Simulation summary

## TiSn2S3Se3, sheet, +0.5% uniaxial strain along a shortest lattice vector
DFT (r2SCAN) results
remark: doubtful
ionisation energy: 6.4 eV

## PbS, free-standing 2D crystal
DFT (PBE) results
ionisation energy: 4.5 eV

## LaOBiS2, sheet, +3% biaxial strain in its plane
RPBE results
ionisation energy: 5.4 eV

## ScSbSe₂Te, free-standing 2D crystal, in-plane strain: +0.5%, biaxial
DFT (PBEsol) results
remark: doubtful
ionisation energy: 4.7 eV

## ZrSSe, free-standing 2D crystal
DFT (PBEsol) results
remark: doubtful
ionisation energy: 6.5 eV

## GeSc2Te4, sheet, +2.4% uniaxial strain along a shortest lattice vector
DFT (PBEsol) results
ionisation energy: 5.3 eV

## ZnWO₄, free-standing 2D crystal, in-plane strain: +2%, biaxial
hybrid DFT (HSE06) results
ionisation energy: 8.8 eV

## AgCrP₂Se₆, free-standing 2D crystal
DFT (PBEsol) results
ionisation energy: 5.4 eV

## HfTe₂I₂, free-standing 2D crystal
BLYP results
ionisation energy: 5.1 eV

## PtS2, sheet
DFT (PBE) results
ionisation energy: 6.4 eV

## MnBiSbTe₄, free-standing 2D crystal
DFT (PBEsol) results
ionisation energy: 4.5 eV

## ZrS₂, free-standing 2D crystal, constrained to the ZrSe₂ lattice
DFT (PBE) results
ionisation energy: 6.6 eV